Computed values

formula; space group; theory; remark; energy of mixing from In3GaPAs3 and Al3GaPAs3 in the Pm structure [meV/atom]
Ga2In3Al3P2As6; Pm; DFT-r2SCAN; doubtful: it includes the strain energy of another functional's geometry; 9.197